First-principles data

Q: What does DFT-r2SCAN give for gallium diffusing interstitially in AlN (aluminium nitride) (path: the lowest for long-range travel within one plane, charge +3) (remark: a rival form or path lies close; not checked against measurements)?
A: The minimum eigenvalue of ΔPij = Pij(saddle) − ⟨Pij(ground state)⟩, averaged over orientations, P being the elastic dipole tensor (positive for expansion) is 2.2 eV, the intermediate principal value of the saddle-point elastic dipole tensor relative to the orientation-averaged ground state (positive = expansive) is 5.8 eV and the maximum eigenvalue of the elastic dipole difference P_saddle − ⟨Pgs⟩, with ⟨ ⟩ the average over orientations (positive = expansive) is 13.0 eV.

Task: estimate the DFT-HSE06 result for nickel diffusing interstitially in 4H-carborundum (path: the lowest for long-range travel within one plane, charge 0) (remark: not checked against measurements).
Answer: minimum eigenvalue of ΔPij = Pij(saddle) − ⟨Pij(ground state)⟩, averaged over orientations, P being the elastic dipole tensor (positive for expansion) -0.7 eV, intermediate principal value of the saddle-point elastic dipole tensor relative to the orientation-averaged ground state (positive = expansive) 7.2 eV and maximum eigenvalue of the elastic dipole difference P_saddle − ⟨Pgs⟩, with ⟨ ⟩ the average over orientations (positive = expansive) 14.3 eV

Task: estimate the DFT-PBEsol result for V migration by the interstitial mechanism in diamond cubic Si (space group Fd-3m) (path: the lowest for long-range travel, charge +2) (remark: the same calculation in r2SCAN missed its lab check).
Answer: minimum eigenvalue of ΔPij = Pij(saddle) − ⟨Pij(ground state)⟩, averaged over orientations, P being the elastic dipole tensor (positive for expansion) 2.8 eV, intermediate principal value of the saddle-point elastic dipole tensor relative to the orientation-averaged ground state (positive = expansive) 6.1 eV and maximum eigenvalue of the elastic dipole difference P_saddle − ⟨Pgs⟩, with ⟨ ⟩ the average over orientations (positive = expansive) 6.4 eV

Q: What does DFT-PBEsol give for vacancy-assisted diffusion of substitutional manganese on molybdenum sites in Mo (molybdenum) (path: the lowest for long-range travel) (remark: a rival form or path lies close; this method missed its lab check)?
A: The minimum eigenvalue of ΔPij = Pij(saddle) − ⟨Pij(ground state)⟩, averaged over orientations, P being the elastic dipole tensor (positive for expansion) is -6.0 eV, the intermediate principal value of the saddle-point elastic dipole tensor relative to the orientation-averaged ground state (positive = expansive) is 0.3 eV and the maximum eigenvalue of the elastic dipole difference P_saddle − ⟨Pgs⟩, with ⟨ ⟩ the average over orientations (positive = expansive) is 0.4 eV.

Q: What does DFT-r2SCAN give for magnesium diffusing interstitially in monoclinic hafnium(IV) oxide (space group P2_1/c) (path: the lowest for long-range travel within one plane, charge +2) (remark: a rival form or path lies close; not checked against measurements)?
A: The minimum eigenvalue of ΔPij = Pij(saddle) − ⟨Pij(ground state)⟩, averaged over orientations, P being the elastic dipole tensor (positive for expansion) is 8.2 eV, the intermediate principal value of the saddle-point elastic dipole tensor relative to the orientation-averaged ground state (positive = expansive) is 15.4 eV and the maximum eigenvalue of the elastic dipole difference P_saddle − ⟨Pgs⟩, with ⟨ ⟩ the average over orientations (positive = expansive) is 20.4 eV.

Task: estimate the DFT-r2SCAN result for In migration by the interstitial mechanism in diamond-cubic Ge (space group Fd-3m) (path: the lowest for long-range travel, charge +1) (remark: a rival form or path lies close; this method missed its lab check).
Answer: minimum eigenvalue of ΔPij = Pij(saddle) − ⟨Pij(ground state)⟩, averaged over orientations, P being the elastic dipole tensor (positive for expansion) -3.2 eV, intermediate principal value of the saddle-point elastic dipole tensor relative to the orientation-averaged ground state (positive = expansive) 3.9 eV and maximum eigenvalue of the elastic dipole difference P_saddle − ⟨Pgs⟩, with ⟨ ⟩ the average over orientations (positive = expansive) 7.2 eV

Task: estimate the RPBE result for vacancy-assisted diffusion of substitutional copper on aluminum sites in Al (aluminium) (path: the lowest for long-range travel) (remark: a rival form or path lies close; the same calculation in PBEsol missed its lab check).
Answer: minimum eigenvalue of ΔPij = Pij(saddle) − ⟨Pij(ground state)⟩, averaged over orientations, P being the elastic dipole tensor (positive for expansion) 0.2 eV, intermediate principal value of the saddle-point elastic dipole tensor relative to the orientation-averaged ground state (positive = expansive) 2.2 eV and maximum eigenvalue of the elastic dipole difference P_saddle − ⟨Pgs⟩, with ⟨ ⟩ the average over orientations (positive = expansive) 3.8 eV

Q: What does DFT-PBEsol give for silver diffusing interstitially in monoclinic zirconium(IV) oxide (path: the lowest for long-range travel, charge +1) (remark: a rival form or path lies close; not checked against measurements)?
A: The minimum eigenvalue of ΔPij = Pij(saddle) − ⟨Pij(ground state)⟩, averaged over orientations, P being the elastic dipole tensor (positive for expansion) is 0.8 eV, the intermediate principal value of the saddle-point elastic dipole tensor relative to the orientation-averaged ground state (positive = expansive) is 9.3 eV and the maximum eigenvalue of the elastic dipole difference P_saddle − ⟨Pgs⟩, with ⟨ ⟩ the average over orientations (positive = expansive) is 14.0 eV.

Task: estimate the DFT-r2SCAN result for nickel diffusing interstitially in alpha-aluminum(III) oxide (space group R-3c) (path: the lowest for long-range travel, charge 0) (remark: not checked against measurements).
Answer: minimum eigenvalue of ΔPij = Pij(saddle) − ⟨Pij(ground state)⟩, averaged over orientations, P being the elastic dipole tensor (positive for expansion) -2.5 eV, intermediate principal value of the saddle-point elastic dipole tensor relative to the orientation-averaged ground state (positive = expansive) 8.3 eV and maximum eigenvalue of the elastic dipole difference P_saddle − ⟨Pgs⟩, with ⟨ ⟩ the average over orientations (positive = expansive) 17.6 eV

Q: What does DFT-HSE06 give for fluorine diffusing interstitially in wurtzite beryllium monoxide (path: the lowest for long-range travel within one plane, charge -1) (remark: a rival form or path lies close; not checked against measurements)?
A: The minimum eigenvalue of ΔPij = Pij(saddle) − ⟨Pij(ground state)⟩, averaged over orientations, P being the elastic dipole tensor (positive for expansion) is -3.6 eV, the intermediate principal value of the saddle-point elastic dipole tensor relative to the orientation-averaged ground state (positive = expansive) is -2.1 eV and the maximum eigenvalue of the elastic dipole difference P_saddle − ⟨Pgs⟩, with ⟨ ⟩ the average over orientations (positive = expansive) is 13.2 eV.

Q: What does DFT-PBEsol give for vacancy-assisted diffusion of substitutional zinc on niobium sites in Nb (columbium) (path: the lowest for long-range travel) (remark: an unconfirmed saddle; this method missed its lab check)?
A: The minimum eigenvalue of ΔPij = Pij(saddle) − ⟨Pij(ground state)⟩, averaged over orientations, P being the elastic dipole tensor (positive for expansion) is -0.9 eV, the intermediate principal value of the saddle-point elastic dipole tensor relative to the orientation-averaged ground state (positive = expansive) is 3.9 eV and the maximum eigenvalue of the elastic dipole difference P_saddle − ⟨Pgs⟩, with ⟨ ⟩ the average over orientations (positive = expansive) is 3.9 eV.

Q: What does DFT-HSE06 give for phosphorus diffusing interstitially in Si2N2O (disilicon dinitride oxide) (space group Cmc2_1) (path: the lowest for long-range travel along one line, charge -1) (remark: not checked against measurements)?
A: The minimum eigenvalue of ΔPij = Pij(saddle) − ⟨Pij(ground state)⟩, averaged over orientations, P being the elastic dipole tensor (positive for expansion) is -8.1 eV, the intermediate principal value of the saddle-point elastic dipole tensor relative to the orientation-averaged ground state (positive = expansive) is -6.1 eV and the maximum eigenvalue of the elastic dipole difference P_saddle − ⟨Pgs⟩, with ⟨ ⟩ the average over orientations (positive = expansive) is -0.4 eV.

Task: estimate the DFT-r2SCAN result for vacancy-assisted diffusion of substitutional silicon on gallium sites in GaAs (gallium monoarsenide) (path: the lowest for long-range travel, charge -2) (remark: this method missed its lab check).
Answer: minimum eigenvalue of ΔPij = Pij(saddle) − ⟨Pij(ground state)⟩, averaged over orientations, P being the elastic dipole tensor (positive for expansion) -3.7 eV, intermediate principal value of the saddle-point elastic dipole tensor relative to the orientation-averaged ground state (positive = expansive) -2.5 eV and maximum eigenvalue of the elastic dipole difference P_saddle − ⟨Pgs⟩, with ⟨ ⟩ the average over orientations (positive = expansive) 5.2 eV

Q: What does DFT-PBEsol give for oxygen diffusing interstitially in cubic zinc monosulfide (path: the lowest for long-range travel, charge 0) (remark: not checked against measurements)?
A: The minimum eigenvalue of ΔPij = Pij(saddle) − ⟨Pij(ground state)⟩, averaged over orientations, P being the elastic dipole tensor (positive for expansion) is -1.4 eV, the intermediate principal value of the saddle-point elastic dipole tensor relative to the orientation-averaged ground state (positive = expansive) is -0.4 eV and the maximum eigenvalue of the elastic dipole difference P_saddle − ⟨Pgs⟩, with ⟨ ⟩ the average over orientations (positive = expansive) is 2.0 eV.

Q: What does DFT-PBEsol give for chromium diffusing interstitially in alpha-quartz silicon(IV) oxide (space group P3_221) (path: the lowest for long-range travel along one line, charge +2) (remark: the supercell may bias an open shell's anisotropy; not checked against measurements)?
A: The minimum eigenvalue of ΔPij = Pij(saddle) − ⟨Pij(ground state)⟩, averaged over orientations, P being the elastic dipole tensor (positive for expansion) is 0.2 eV, the intermediate principal value of the saddle-point elastic dipole tensor relative to the orientation-averaged ground state (positive = expansive) is 1.0 eV and the maximum eigenvalue of the elastic dipole difference P_saddle − ⟨Pgs⟩, with ⟨ ⟩ the average over orientations (positive = expansive) is 2.5 eV.

Task: estimate the DFT-HSE06 result for phosphorus diffusing interstitially in HfZrO4 (hafnium zirconate) (space group Pc) (an ordered alloy, path: the lowest for long-range travel along one line, charge -1) (remark: a rival form or path lies close; not checked against measurements).
Answer: minimum eigenvalue of ΔPij = Pij(saddle) − ⟨Pij(ground state)⟩, averaged over orientations, P being the elastic dipole tensor (positive for expansion) -10.5 eV, intermediate principal value of the saddle-point elastic dipole tensor relative to the orientation-averaged ground state (positive = expansive) 1.0 eV and maximum eigenvalue of the elastic dipole difference P_saddle − ⟨Pgs⟩, with ⟨ ⟩ the average over orientations (positive = expansive) 20.2 eV

Q: What does DFT-r2SCAN give for vacancy-assisted diffusion of substitutional fluorine on oxygen sites in argutite (germanium(IV) oxide) (path: the lowest for long-range travel along one line, charge +3) (remark: the pair may not be bound; a rival form or path lies close; not checked against measurements)?
A: The minimum eigenvalue of ΔPij = Pij(saddle) − ⟨Pij(ground state)⟩, averaged over orientations, P being the elastic dipole tensor (positive for expansion) is -8.9 eV, the intermediate principal value of the saddle-point elastic dipole tensor relative to the orientation-averaged ground state (positive = expansive) is 7.5 eV and the maximum eigenvalue of the elastic dipole difference P_saddle − ⟨Pgs⟩, with ⟨ ⟩ the average over orientations (positive = expansive) is 15.2 eV.

Q: What does DFT-PBEsol give for zinc diffusing interstitially in β-gallium sesquioxide (path: the lowest for long-range travel along one line, charge +2) (remark: a rival form or path lies close; an unconfirmed saddle; not checked against measurements)?
A: The minimum eigenvalue of ΔPij = Pij(saddle) − ⟨Pij(ground state)⟩, averaged over orientations, P being the elastic dipole tensor (positive for expansion) is -13.5 eV, the intermediate principal value of the saddle-point elastic dipole tensor relative to the orientation-averaged ground state (positive = expansive) is -2.5 eV and the maximum eigenvalue of the elastic dipole difference P_saddle − ⟨Pgs⟩, with ⟨ ⟩ the average over orientations (positive = expansive) is 3.9 eV.

Task: estimate the DFT-r2SCAN result for Li migration by the interstitial mechanism in wurtzite ZnO (space group P63mc) (path: the lowest for long-range travel along one line, charge +1) (remark: a rival form or path lies close; not checked against measurements).
Answer: minimum eigenvalue of ΔPij = Pij(saddle) − ⟨Pij(ground state)⟩, averaged over orientations, P being the elastic dipole tensor (positive for expansion) -0.9 eV, intermediate principal value of the saddle-point elastic dipole tensor relative to the orientation-averaged ground state (positive = expansive) 2.1 eV and maximum eigenvalue of the elastic dipole difference P_saddle − ⟨Pgs⟩, with ⟨ ⟩ the average over orientations (positive = expansive) 2.1 eV

Q: What does DFT-PBEsol give for hydrogen diffusing interstitially in zincblende boron nitride (path: the lowest for long-range travel, charge +1) (remark: not checked against measurements)?
A: The minimum eigenvalue of ΔPij = Pij(saddle) − ⟨Pij(ground state)⟩, averaged over orientations, P being the elastic dipole tensor (positive for expansion) is -6.0 eV, the intermediate principal value of the saddle-point elastic dipole tensor relative to the orientation-averaged ground state (positive = expansive) is -3.0 eV and the maximum eigenvalue of the elastic dipole difference P_saddle − ⟨Pgs⟩, with ⟨ ⟩ the average over orientations (positive = expansive) is -1.2 eV.

Task: estimate the DFT-PBEsol result for vacancy-assisted diffusion of substitutional copper on titanium sites in hexagonal close-packed titanium (path: the lowest for long-range travel within one plane) (remark: a rival form or path lies close; this method missed its lab check).
Answer: minimum eigenvalue of ΔPij = Pij(saddle) − ⟨Pij(ground state)⟩, averaged over orientations, P being the elastic dipole tensor (positive for expansion) -0.9 eV, intermediate principal value of the saddle-point elastic dipole tensor relative to the orientation-averaged ground state (positive = expansive) -0.5 eV and maximum eigenvalue of the elastic dipole difference P_saddle − ⟨Pgs⟩, with ⟨ ⟩ the average over orientations (positive = expansive) 6.4 eV

Q: What does RPBE give for vacancy-assisted diffusion of substitutional molybdenum on copper sites in Cu (copper) (path: the lowest for long-range travel) (remark: a rival form or path lies close; the same calculation in PBEsol missed its lab check)?
A: The minimum eigenvalue of ΔPij = Pij(saddle) − ⟨Pij(ground state)⟩, averaged over orientations, P being the elastic dipole tensor (positive for expansion) is -5.1 eV, the intermediate principal value of the saddle-point elastic dipole tensor relative to the orientation-averaged ground state (positive = expansive) is 0.5 eV and the maximum eigenvalue of the elastic dipole difference P_saddle − ⟨Pgs⟩, with ⟨ ⟩ the average over orientations (positive = expansive) is 4.5 eV.

Task: estimate the DFT-PBEsol result for Ga migration by the interstitial mechanism in C (space group Fd-3m) (path: the lowest for long-range travel along one line, charge +1) (remark: a rival form or path lies close; the same calculation in r2SCAN missed its lab check).
Answer: minimum eigenvalue of ΔPij = Pij(saddle) − ⟨Pij(ground state)⟩, averaged over orientations, P being the elastic dipole tensor (positive for expansion) -38.2 eV, intermediate principal value of the saddle-point elastic dipole tensor relative to the orientation-averaged ground state (positive = expansive) -8.7 eV and maximum eigenvalue of the elastic dipole difference P_saddle − ⟨Pgs⟩, with ⟨ ⟩ the average over orientations (positive = expansive) 44.5 eV

Q: What does DFT-PBEsol give for hafnium diffusing interstitially in CuAu-type InGaAs2 (an ordered alloy, path: the lowest for long-range travel within one plane, charge +2) (remark: a rival form or path lies close; not checked against measurements)?
A: The minimum eigenvalue of ΔPij = Pij(saddle) − ⟨Pij(ground state)⟩, averaged over orientations, P being the elastic dipole tensor (positive for expansion) is -7.4 eV, the intermediate principal value of the saddle-point elastic dipole tensor relative to the orientation-averaged ground state (positive = expansive) is -5.2 eV and the maximum eigenvalue of the elastic dipole difference P_saddle − ⟨Pgs⟩, with ⟨ ⟩ the average over orientations (positive = expansive) is -0.9 eV.

Task: estimate the DFT-r2SCAN result for vacancy-assisted diffusion of substitutional tin on indium sites in cubic diindium trioxide (path: the lowest for long-range travel, charge -2) (remark: a rival form or path lies close; not checked against measurements).
Answer: minimum eigenvalue of ΔPij = Pij(saddle) − ⟨Pij(ground state)⟩, averaged over orientations, P being the elastic dipole tensor (positive for expansion) -5.8 eV, intermediate principal value of the saddle-point elastic dipole tensor relative to the orientation-averaged ground state (positive = expansive) 2.9 eV and maximum eigenvalue of the elastic dipole difference P_saddle − ⟨Pgs⟩, with ⟨ ⟩ the average over orientations (positive = expansive) 7.2 eV

Q: What does RPBE give for vacancy-assisted diffusion of substitutional ruthenium on rhodium sites in Rh (elemental rhodium) (path: the lowest for long-range travel) (remark: a rival form or path lies close; the same calculation in PBEsol missed its lab check)?
A: The minimum eigenvalue of ΔPij = Pij(saddle) − ⟨Pij(ground state)⟩, averaged over orientations, P being the elastic dipole tensor (positive for expansion) is 0.3 eV, the intermediate principal value of the saddle-point elastic dipole tensor relative to the orientation-averaged ground state (positive = expansive) is 2.9 eV and the maximum eigenvalue of the elastic dipole difference P_saddle − ⟨Pgs⟩, with ⟨ ⟩ the average over orientations (positive = expansive) is 12.7 eV.

Q: What does DFT-r2SCAN give for boron diffusing interstitially in Ru (elemental ruthenium) (path: the lowest for long-range travel along one line) (remark: the same calculation in PBEsol missed its lab check)?
A: The minimum eigenvalue of ΔPij = Pij(saddle) − ⟨Pij(ground state)⟩, averaged over orientations, P being the elastic dipole tensor (positive for expansion) is -12.8 eV, the intermediate principal value of the saddle-point elastic dipole tensor relative to the orientation-averaged ground state (positive = expansive) is 11.5 eV and the maximum eigenvalue of the elastic dipole difference P_saddle − ⟨Pgs⟩, with ⟨ ⟩ the average over orientations (positive = expansive) is 11.5 eV.

Q: What does DFT-PBEsol give for tin diffusing interstitially in GaN (gallium mononitride) (path: the lowest for long-range travel within one plane, charge +2) (remark: a rival form or path lies close; not checked against measurements)?
A: The minimum eigenvalue of ΔPij = Pij(saddle) − ⟨Pij(ground state)⟩, averaged over orientations, P being the elastic dipole tensor (positive for expansion) is -9.7 eV, the intermediate principal value of the saddle-point elastic dipole tensor relative to the orientation-averaged ground state (positive = expansive) is -1.4 eV and the maximum eigenvalue of the elastic dipole difference P_saddle − ⟨Pgs⟩, with ⟨ ⟩ the average over orientations (positive = expansive) is 8.7 eV.

Task: estimate the DFT-PBEsol result for hydrogen diffusing interstitially in C54 titanium disilicide (path: the lowest for long-range travel along one line) (remark: a rival form or path lies close; not checked against measurements).
Answer: minimum eigenvalue of ΔPij = Pij(saddle) − ⟨Pij(ground state)⟩, averaged over orientations, P being the elastic dipole tensor (positive for expansion) -1.3 eV, intermediate principal value of the saddle-point elastic dipole tensor relative to the orientation-averaged ground state (positive = expansive) -0.8 eV and maximum eigenvalue of the elastic dipole difference P_saddle − ⟨Pgs⟩, with ⟨ ⟩ the average over orientations (positive = expansive) 4.4 eV

Q: What does DFT-HSE06 give for hydrogen diffusing interstitially in beta-trisilicon tetranitride (space group P6_3/m) (path: the lowest for long-range travel along one line, charge -1) (remark: not checked against measurements)?
A: The minimum eigenvalue of ΔPij = Pij(saddle) − ⟨Pij(ground state)⟩, averaged over orientations, P being the elastic dipole tensor (positive for expansion) is -13.8 eV, the intermediate principal value of the saddle-point elastic dipole tensor relative to the orientation-averaged ground state (positive = expansive) is -8.2 eV and the maximum eigenvalue of the elastic dipole difference P_saddle − ⟨Pgs⟩, with ⟨ ⟩ the average over orientations (positive = expansive) is 0.8 eV.

Q: What does DFT-PBEsol give for vacancy-assisted diffusion of substitutional tin on tantalum sites in alpha-elemental tantalum (path: the lowest for long-range travel) (remark: a rival form or path lies close; this method missed its lab check)?
A: The minimum eigenvalue of ΔPij = Pij(saddle) − ⟨Pij(ground state)⟩, averaged over orientations, P being the elastic dipole tensor (positive for expansion) is -4.2 eV, the intermediate principal value of the saddle-point elastic dipole tensor relative to the orientation-averaged ground state (positive = expansive) is 2.7 eV and the maximum eigenvalue of the elastic dipole difference P_saddle − ⟨Pgs⟩, with ⟨ ⟩ the average over orientations (positive = expansive) is 2.8 eV.

Q: What does DFT-PBEsol give for vacancy-assisted diffusion of substitutional rhenium on iridium sites in Ir (iridium) (path: the lowest for long-range travel) (remark: a rival form or path lies close; this method missed its lab check)?
A: The minimum eigenvalue of ΔPij = Pij(saddle) − ⟨Pij(ground state)⟩, averaged over orientations, P being the elastic dipole tensor (positive for expansion) is 0.4 eV, the intermediate principal value of the saddle-point elastic dipole tensor relative to the orientation-averaged ground state (positive = expansive) is 5.0 eV and the maximum eigenvalue of the elastic dipole difference P_saddle − ⟨Pgs⟩, with ⟨ ⟩ the average over orientations (positive = expansive) is 19.9 eV.